monoclinic CoP2O7 (P21)
functional: r2SCAN+U
elastic constant C46: -25.2 GPa